DFT results

- Ti3GaC (Pm-3m): PET-OMAD-S (machine-learned potential) Poisson's ratio from the Hill-averaged bulk and shear moduli 0.269, speed of sound (longitudinal, polycrystalline) 6.887 km/s, transverse elastic wave velocity in the polycrystal 3.871 km/s, Debye temperature from elastic constants 532.6 K
- orthorhombic KSrPdAg (Amm2): PBEsol Poisson's ratio from the Hill-averaged bulk and shear moduli 0.283, speed of sound (longitudinal, polycrystalline) 2.905 km/s, transverse elastic wave velocity in the polycrystal 1.599 km/s, Debye temperature from elastic constants 172.5 K
- cubic Rh7In (Fm-3m): LDA Poisson's ratio from the Hill-averaged bulk and shear moduli 0.282, speed of sound (longitudinal, polycrystalline) 6.137 km/s, transverse elastic wave velocity in the polycrystal 3.380 km/s, Debye temperature from elastic constants 467.2 K
- rock-salt SrS (Fm-3m): PET-OMAD-S (machine-learned potential) Poisson's ratio from the Hill-averaged bulk and shear moduli 0.241, speed of sound (longitudinal, polycrystalline) 5.023 km/s, transverse elastic wave velocity in the polycrystal 2.934 km/s, Debye temperature from elastic constants 324.5 K
- cubic NbRh2 (Fd-3m): SG4 Poisson's ratio from the Hill-averaged bulk and shear moduli 0.308, speed of sound (longitudinal, polycrystalline) 6.195 km/s, transverse elastic wave velocity in the polycrystal 3.263 km/s, Debye temperature from elastic constants 438.8 K
- cubic HfRu2Si (Fm-3m): PBEsol Poisson's ratio from the Hill-averaged bulk and shear moduli 0.299, speed of sound (longitudinal, polycrystalline) 5.847 km/s, transverse elastic wave velocity in the polycrystal 3.129 km/s, Debye temperature from elastic constants 428.7 K
- YGaF6 (Fm-3m): PBEsol Poisson's ratio from the Hill-averaged bulk and shear moduli 0.318, speed of sound (longitudinal, polycrystalline) 6.580 km/s, transverse elastic wave velocity in the polycrystal 3.397 km/s, Debye temperature from elastic constants 443.4 K
- cubic ScCu4Cd (F-43m): HSE06 Poisson's ratio from the Hill-averaged bulk and shear moduli 0.292, speed of sound (longitudinal, polycrystalline) 4.764 km/s, transverse elastic wave velocity in the polycrystal 2.582 km/s, Debye temperature from elastic constants 350.0 K
- orthorhombic Zr2AuGa (Cmmm): PBEsol Poisson's ratio from the Hill-averaged bulk and shear moduli 0.346, speed of sound (longitudinal, polycrystalline) 4.394 km/s, transverse elastic wave velocity in the polycrystal 2.133 km/s, Debye temperature from elastic constants 269.3 K
- YNi4Cu (F-43m): PBEsol Poisson's ratio from the Hill-averaged bulk and shear moduli 0.317, speed of sound (longitudinal, polycrystalline) 5.498 km/s, transverse elastic wave velocity in the polycrystal 2.846 km/s, Debye temperature from elastic constants 404.1 K
- orthorhombic MnIrRhSn (Pmmm): PBEsol (remark: not the ground state) Poisson's ratio from the Hill-averaged bulk and shear moduli 0.329, speed of sound (longitudinal, polycrystalline) 4.925 km/s, transverse elastic wave velocity in the polycrystal 2.488 km/s, Debye temperature from elastic constants 336.3 K
- orthorhombic La2InSi (Amm2): PBEsol Poisson's ratio from the Hill-averaged bulk and shear moduli 0.297, speed of sound (longitudinal, polycrystalline) 3.933 km/s, transverse elastic wave velocity in the polycrystal 2.113 km/s, Debye temperature from elastic constants 230.9 K
- cubic Sc3AlO (Pm-3m): r²SCAN Poisson's ratio from the Hill-averaged bulk and shear moduli 0.239, speed of sound (longitudinal, polycrystalline) 7.559 km/s, transverse elastic wave velocity in the polycrystal 4.424 km/s, Debye temperature from elastic constants 570.1 K
- orthorhombic WMoRhAg (Pmmm): PBEsol Poisson's ratio from the Hill-averaged bulk and shear moduli 0.324, speed of sound (longitudinal, polycrystalline) 5.415 km/s, transverse elastic wave velocity in the polycrystal 2.761 km/s, Debye temperature from elastic constants 373.6 K
- cubic Mg3HgSe4 (P-43m): PBEsol+D3(BJ) Poisson's ratio from the Hill-averaged bulk and shear moduli 0.385, speed of sound (longitudinal, polycrystalline) 3.861 km/s, transverse elastic wave velocity in the polycrystal 1.669 km/s, Debye temperature from elastic constants 188.0 K
- A15 Nb3Os: PBEsol Poisson's ratio from the Hill-averaged bulk and shear moduli 0.326, speed of sound (longitudinal, polycrystalline) 5.654 km/s, transverse elastic wave velocity in the polycrystal 2.873 km/s, Debye temperature from elastic constants 375.4 K
- monoclinic TaCr2S6 (C2/m): rVV10 Poisson's ratio from the Hill-averaged bulk and shear moduli 0.251
- FrAgHgS2 (I-4m2): PBEsol (remark: doubtful: two programs disagree under PBEsol) Poisson's ratio from the Hill-averaged bulk and shear moduli 0.367, transverse elastic wave velocity in the polycrystal 1.101 km/s, Debye temperature from elastic constants 124.5 K
- cubic NaAgS (F-43m): PBEsol Poisson's ratio from the Hill-averaged bulk and shear moduli 0.321, speed of sound (longitudinal, polycrystalline) 4.144 km/s, transverse elastic wave velocity in the polycrystal 2.129 km/s, Debye temperature from elastic constants 261.8 K
- cubic Nb2CrMn (Fm-3m): PBEsol Poisson's ratio from the Hill-averaged bulk and shear moduli 0.335, speed of sound (longitudinal, polycrystalline) 6.333 km/s, transverse elastic wave velocity in the polycrystal 3.157 km/s, Debye temperature from elastic constants 436.7 K
- monoclinic Pt2CoNi (C2/m): PBEsol Poisson's ratio from the Hill-averaged bulk and shear moduli 0.298, speed of sound (longitudinal, polycrystalline) 5.060 km/s, transverse elastic wave velocity in the polycrystal 2.716 km/s, Debye temperature from elastic constants 383.6 K
- cubic MgSnF6 (Fm-3m): LDA Poisson's ratio from the Hill-averaged bulk and shear moduli 0.312, speed of sound (longitudinal, polycrystalline) 6.300 km/s, transverse elastic wave velocity in the polycrystal 3.294 km/s, Debye temperature from elastic constants 446.4 K
- antiperovskite La3AlC: PBEsol Poisson's ratio from the Hill-averaged bulk and shear moduli 0.255, speed of sound (longitudinal, polycrystalline) 4.356 km/s, transverse elastic wave velocity in the polycrystal 2.499 km/s, Debye temperature from elastic constants 275.4 K
- VMo3 (Immm): PBEsol Poisson's ratio from the Hill-averaged bulk and shear moduli 0.310, speed of sound (longitudinal, polycrystalline) 6.585 km/s, transverse elastic wave velocity in the polycrystal 3.455 km/s, Debye temperature from elastic constants 469.7 K